Calculations on a C atom (in C9H15Pt; bonded to H, 2 C and Pt; one of 3 alike) of the adsorbed product of the step Pt(MeCp)Me3 → C9H15Pt* + H* (Pt(MeCp)Me3 dissociates at a C-H bond of the ring's methyl) on Pt(111)-(2×2) with 0.25 ML of O in fcc sites (adsorbed at an areal density of 0.94/nm²) with RPBE ΔSCF on r2SCAN+rVV10 geometries (remark: its lab check passed, but had no case like this; the program warned about the relaxation's electronic state; the product may have lower forms) yield a C 1s BE (vs. E<sub>F</sub>, one-point calibration to experiment) of 284.28 eV.

Calculations on a C atom (bonded to 3 H and N; one of 8 alike) of intact adsorbed Ti(NMe2)4 on clean GaN(10-10) slab (adsorbed at an areal density of 1.01/nm²) with r2SCAN ΔSCF on r2SCAN+rVV10 geometries (remark: its lab check passed, but had no case like this; partly dissociated, with a bond stretched by over 18%) yield a C 1s binding energy (referenced to the vacuum level of the adsorbate-free surface, calibrated to one measured line) of 290.63 eV.

With PBEsol ΔSCF on r2SCAN+rVV10 geometries, we obtain for a C atom (bonded to H and 2 C, and to Ge of the surface) of intact adsorbed Pt(MeCp)Me3 on pristine p(2×2)-reconstructed Ge(100) with buckled dimers (adsorbed at an areal density of 0.78/nm²) (remark: its lab check passed, but had no case like this; partly dissociated, with a bond stretched by over 18%; at best metastable, as a reacted form is lower) a C 1s binding energy (referenced to the vacuum level of the adsorbate-free surface, calibrated to one measured line) of 289.25 eV.

With PBEsol ΔSCF on r2SCAN+rVV10 geometries, we obtain for a C atom (in C8H17N2Ni; bonded to 2 N and C) of the adsorbed product of the step O-H* + Ni(iPr-amd)2 → O-Ni(iPr-amd)* + HiPr-amd (iPr-amd = N,N'-diisopropylacetamidinato) on α-cristobalite SiO2(101) with 4.9 single silanols per nm² (coverage 0.61 per nm²) (remark: its lab check passed, but had no case like this; the product may have lower forms; less sure, as electrons probably drifted into a level that the hole pulls down) a C 1s binding energy (referenced to the vacuum level of the adsorbate-free surface, calibrated to one measured line) of 292.33 eV.

Calculations on a C atom (in C5H7O2; bonded to 3 H and C; one of 2 alike) of reacted acetylacetone (enol) (split into C5H7O2 (on Ti) and H (on O)) on bare rutile TiO2(110) (coverage 0.87 per nm²) with r2SCAN ΔSCF on r2SCAN+rVV10 geometries (remark: other products may be lower) yield a C 1s binding energy (referenced to the vacuum level of the adsorbate-free surface, calibrated to one measured line) of 290.86 eV.

Calculations on a C atom (bonded to H, 2 C and Hf; one of 5 alike) of intact adsorbed HfCp(NMe2)3 on amorphous HfO<sub>2</sub> bearing 6.7 fluorine atoms per square nanometer (adsorbed at an areal density of 0.84/nm²) with r2SCAN ΔSCF on r2SCAN+rVV10 geometries (remark: its lab check passed, but had no case like this; one small patch, and a learned potential made the glass; the surface is metastable, as it has a lower form) yield a C 1s binding energy (referenced to the vacuum level of the adsorbate-free surface, calibrated to one measured line) of 290.73 eV.

With RPBE ΔSCF on r2SCAN+rVV10 geometries, we obtain for a C atom (in C8H21N2Si; bonded to N and 3 C; one of 2 alike) of reacted SiH2(NHtBu)2 (split into C8H21N2Si (on Mo) and H (on Mo)) on clean (110) surface of molybdenum (adsorbed at an areal density of 0.65/nm²) (remark: its lab check passed, but had no case like this; other products may be lower) a C 1s BE (vs. E<sub>F</sub>, one-point calibration to experiment) of 286.31 eV.

Calculations on a C atom (in C6H14N; bonded to 3 H and C; one of 4 alike) of the adsorbed product of the step SiH3* → SiH2* + H* (earlier: SiH3(NiPr2) dissociates at its bond to NiPr2) on clean TiN(100) slab (adsorbed at an areal density of 0.86/nm²) with r2SCAN ΔSCF on r2SCAN+rVV10 geometries (remark: its lab check passed, but had no case like this; the product may have lower forms; the hole is probably overscreened in this small cell) yield a C 1s BE (vs. E<sub>F</sub>, one-point calibration to experiment) of 285.50 eV.

With PBEsol ΔSCF on r2SCAN+rVV10 geometries, we obtain for a C atom (in C14H17Ru; bonded to 2 C, and to 3 Ta of the surface) of reacted Ru(EtCp)2 (split into C14H17Ru (on Ta) and H (on Ta)) on clean (110) surface of tantalum (adsorbed at an areal density of 0.81/nm²) (remark: its lab check passed, but had no case like this; other products may be lower) a C 1s BE (vs. E<sub>F</sub>, one-point calibration to experiment) of 284.17 eV.

With PBEsol ΔSCF on r2SCAN+rVV10 geometries, we obtain for a C atom (bonded to H, 2 C and Pt) of intact adsorbed Pt(MeCp)Me3 on clean (111) surface of rhodium (adsorbed at an areal density of 1.01/nm²) (remark: its lab check passed, but had no case like this; partly dissociated, with a bond stretched by over 18%) a C 1s BE (vs. E<sub>F</sub>, one-point calibration to experiment) of 283.60 eV.

With HSE06 ΔSCF on r2SCAN+rVV10 geometries, we obtain for a C atom (in C4H10AlO; bonded to H, O and 2 C) of the adsorbed product of the step AlMe2(OiPr) → AlMe(OiPr)* + Me* on bare β-Si3N4(0001) (coverage 0.67 per nm²) (remark: its lab check passed, but had no case like this; the surface is metastable, as it has a lower form; the product may have lower forms) a C 1s binding energy (referenced to the vacuum level of the adsorbate-free surface, calibrated to one measured line) of 292.59 eV.

Calculations on a C atom (bonded to H, O and C, and to 2 W of the surface) of intact adsorbed benzaldehyde on clean (110) surface of tungsten (adsorbed at an areal density of 0.88/nm²) with r2SCAN ΔSCF on r2SCAN+rVV10 geometries (remark: its lab check passed, but had no case like this) yield a C 1s BE (vs. E<sub>F</sub>, one-point calibration to experiment) of 285.83 eV.

Calculations on a surface C atom (bonded to 3 C, and to Al of the adsorbate; 0.1 Å above the adsorbate-free surface's top heavy atom) beside reacted AlMe2Cl (split into CH2AlCl (on C), CH3 (on C) and H (on C)) on clean diamond C(100)(2×1), symmetric-dimer reconstruction (adsorbed at an areal density of 0.99/nm²) with r2SCAN ΔSCF on r2SCAN+rVV10 geometries (remark: its lab check passed, but had no case like this; other products may be lower) yield a C 1s binding energy (referenced to the vacuum level of the adsorbate-free surface, calibrated to one measured line) of 289.50 eV, a C 1s relative binding energy (substrate line set to zero) of -1.45 eV, a C 1s XPS shift due to initial-state effects, measured from the substrate's own peak of -1.26 eV and a core-hole screening contribution to the C 1s BE shift relative to the substrate signal of -0.19 eV.

Calculations on a C atom (in C2H3O2; bonded to 3 H and C) of reacted acetic acid (split into C2H3O2 (on Zn) and H (on O)) on bare w-ZnO(10-10) (adsorbed at an areal density of 0.75/nm²) with HSE06 ΔSCF on r2SCAN+rVV10 geometries (remark: other products may be lower) yield a C 1s binding energy (referenced to the vacuum level of the adsorbate-free surface, calibrated to one measured line) of 290.45 eV.

Calculations on a C atom (bonded to 3 H and Al; one of 2 alike) of intact adsorbed AlMe2(OiPr) on clean GaAs(110) slab (adsorbed at an areal density of 0.74/nm²) with PBEsol ΔSCF on r2SCAN+rVV10 geometries (remark: its lab check passed, but had no case like this) yield a C 1s binding energy (referenced to the vacuum level of the adsorbate-free surface, calibrated to one measured line) of 288.29 eV.

Calculations on a C atom (bonded to 2 H, C and Al; one of 3 alike) of intact adsorbed Al(iBu)3 on hydroxylated α-Al2O3(0001), with 15.3 bridging OH per nm² (coverage 0.73 per nm²) with r2SCAN ΔSCF on r2SCAN+rVV10 geometries (remark: its lab check passed, but had no case like this) yield a C 1s binding energy (referenced to the vacuum level of the adsorbate-free surface, calibrated to one measured line) of 287.29 eV.

Calculations on a C atom (bonded to 4 Cl) of intact adsorbed CCl4 on bare Cu(111) (coverage 1.14 per nm²) with r2SCAN ΔSCF on r2SCAN+rVV10 geometries (remark: its lab check passed, but had no case like this; at best metastable, as a reacted form is lower) yield a C 1s BE (vs. E<sub>F</sub>, one-point calibration to experiment) of 288.45 eV.

Calculations on a C atom (in CH3In; bonded to 3 H and In) of reacted InMe3 (split into CH3ClIn (with Cl from the slab, on Si) and C2H6 (with no bond to the surface)) on chlorine-passivated Si<sub>0.5</sub>Ge<sub>0.5</sub>(100)-2×1 surface (one Cl on each dimer atom) (adsorbed at an areal density of 0.82/nm²) with HSE06 ΔSCF on r2SCAN+rVV10 geometries (remark: its lab check passed, but had no case like this; one random arrangement of the alloy; other products may be lower) yield a C 1s binding energy (referenced to the vacuum level of the adsorbate-free surface, calibrated to one measured line) of 288.84 eV.

With HSE06 ΔSCF on r2SCAN+rVV10 geometries, we obtain for a C atom (in C2H6Ga; bonded to 3 H and Ga; one of 2 alike) of reacted GaMe3 (split into C2H6Ga (on Si) and CH3 (on Si)) on bare Si(111), with adatoms and rest atoms (2×2) (coverage 0.65 per nm²) (remark: its lab check passed, but had no case like this; the real surface's full reconstruction is left out; other products may be lower) a C 1s binding energy (referenced to the vacuum level of the adsorbate-free surface, calibrated to one measured line) of 288.69 eV.

With PBEsol ΔSCF on r2SCAN+rVV10 geometries, we obtain for a C atom (bonded to 3 H and C; one of 2 alike) of intact adsorbed acetone on clean (0001) surface of cobalt (adsorbed at an areal density of 1.19/nm²) a C 1s BE (vs. E<sub>F</sub>, one-point calibration to experiment) of 284.45 eV.

Calculations on a C atom (in C11H19O2; bonded to O and 2 C; one of 2 alike) of reacted 2,2,6,6-tetramethyl-3,5-heptanedione (enol) (split into C11H19O2 (on Zr) and H (on O)) on hydroxylated monoclinic ZrO2(-111), with 4.5 bridging OH per nm² (coverage 0.56 per nm²) with PBEsol ΔSCF on r2SCAN+rVV10 geometries (remark: its lab check passed, but had no case like this; other products may be lower; less sure, as electrons probably drifted into a level that the hole pulls down) yield a C 1s binding energy (referenced to the vacuum level of the adsorbate-free surface, calibrated to one measured line) of 291.45 eV.

Calculations on a C atom (in C4H10Ga; bonded to 2 H, C and Ga; C-C 1.53 Å, C-Ga 1.98 Å) of reacted GaEt3 (split into C4H10Ga (on O) and C2H5 (on Ga)) on beta-Ga<sub>2</sub>O<sub>3</sub> (010) (clean surface) (adsorbed at an areal density of 0.73/nm²) with r2SCAN ΔSCF on r2SCAN+rVV10 geometries (remark: its lab check passed, but had no case like this; the surface is metastable, as it has a lower form; other products may be lower) yield a C 1s binding energy (referenced to the vacuum level of the adsorbate-free surface, calibrated to one measured line) of 290.18 eV.

With PBEsol ΔSCF on r2SCAN+rVV10 geometries, we obtain for a C atom (bonded to 3 H and Si; one of 2 alike) of intact adsorbed SiMe2(NMe2)2 on clean MgO(100) slab (adsorbed at an areal density of 0.71/nm²) (remark: its lab check passed, but had no case like this) a C 1s binding energy (referenced to the vacuum level of the adsorbate-free surface, calibrated to one measured line) of 289.48 eV.

With r2SCAN ΔSCF, we obtain for a C atom (bonded to 1 Si at 1.99 Å and 5 Ti at 2.01 to 2.10 Å; bonded to the added Si; 2.0 Å into the electrode from the electrode's outer plane) at Si on Ti's site (in the electrode's outer plane) in a stack of m-HfO<sub>2</sub>(001) between two Ti<sub>3</sub>AlC(001) contacts (remark: atoms' shifts narrowly missed their lab check; one small model of the interface; atoms move off their sites; the stack's own moments are left out) a C 1s core-electron binding energy (CEBE) from the Fermi level, with one-line calibration to experiment of 282.31 eV and a C 1s XPS chemical shift from the mean line of the electrode interior in the defect-free stack of 0.32 eV.

Calculations on a C atom (in C2H5; bonded to 2 H and C, and to Al of the surface; one of 2 alike) of the adsorbed product of the step ZnEt* → Zn* + Et* (earlier: ZnEt2 dissociates at its bond to Et) on bare Al(111) (coverage 0.91 per nm²) with PBEsol ΔSCF on r2SCAN+rVV10 geometries (remark: its lab check passed, but had no case like this; the product may have lower forms) yield a C 1s BE (vs. E<sub>F</sub>, one-point calibration to experiment) of 283.40 eV.

With HSE06 ΔSCF on r2SCAN+rVV10 geometries, we obtain for a C atom (in C6H18N3Ti; bonded to 3 H and N; one of 6 alike) of the adsorbed product of the step Ti(NMe2)4 → Ti(NMe2)3* + NMe2* on clean InP(110) slab (adsorbed at an areal density of 0.68/nm²) (remark: its lab check passed, but had no case like this; the product may have lower forms) a C 1s binding energy (referenced to the vacuum level of the adsorbate-free surface, calibrated to one measured line) of 290.71 eV.

With HSE06 ΔSCF on r2SCAN+rVV10 geometries, we obtain for a C atom (in a molecule with no bond to the surface; bonded to O and Co; one of 2 alike) of intact adsorbed CoCp(CO)2 on InGaZnO<sub>4</sub> (amorphous, 6.9 surface OH per nm²) (adsorbed at an areal density of 0.86/nm²) (remark: its lab check passed, but had no case like this; one small patch, and a learned potential made the glass; the surface is metastable, as it has a lower form; less sure, as electrons probably drifted into a level that the hole pulls down) a C 1s binding energy (referenced to the vacuum level of the adsorbate-free surface, calibrated to one measured line) of 292.90 eV.

Calculations on a C atom (bonded to 3 H and Al) of intact adsorbed AlMe2(OiPr) on clean (010) face of orthorhombic NiSi (Pnma, shortest axis b) (adsorbed at an areal density of 0.44/nm²) with PBEsol ΔSCF on r2SCAN+rVV10 geometries (remark: its lab check passed, but had no case like this; the thin slab distorts; the surface is metastable, as it has a lower form; at best metastable, as a reacted form is lower) yield a C 1s BE (vs. E<sub>F</sub>, one-point calibration to experiment) of 283.52 eV.

Calculations on a C atom (in C3H7AlO; bonded to H, O and 2 C) of the adsorbed product of the step O-H* + O-AlMe(OiPr)* → (O)2Al(OiPr)* + CH4 (earlier: AlMe2(OiPr) monomer binds at O-H and loses Me as CH4) on Ta<sub>2</sub>O<sub>5</sub> (amorphous, 4.7 surface OH per nm²) (adsorbed at an areal density of 0.79/nm²) with PBEsol ΔSCF on r2SCAN+rVV10 geometries (remark: its lab check passed, but had no case like this; one small patch, and a learned potential made the glass; the surface is metastable, as it has a lower form; the product may have lower forms) yield a C 1s binding energy (referenced to the vacuum level of the adsorbate-free surface, calibrated to one measured line) of 291.13 eV.

Calculations on a C atom (bonded to H, 2 C and Co; C-C 1.42 to 1.43 Å, C-Co 2.09 Å; one of 5 alike) of intact adsorbed CoCp2 on clean (0001) surface of ruthenium (adsorbed at an areal density of 0.99/nm²) with RPBE ΔSCF on r2SCAN+rVV10 geometries (remark: its lab check passed, but had no case like this; may be in another magnetic state; a charge-transfer final state, so the main line may lie higher) yield a C 1s BE (vs. E<sub>F</sub>, one-point calibration to experiment) of 284.53 eV.

Calculations on a C atom (bonded to O and Co, and to 3 Ir of the surface) of intact adsorbed Co(CO)3(NO) on Ir(111)-(2×2) with 0.25 ML of O in fcc sites (adsorbed at an areal density of 0.98/nm²) with r2SCAN ΔSCF on r2SCAN+rVV10 geometries (remark: its lab check passed, but had no case like this; partly dissociated, with a bond stretched by over 18%; at best metastable, as a reacted form is lower) yield a C 1s BE (vs. E<sub>F</sub>, one-point calibration to experiment) of 285.19 eV.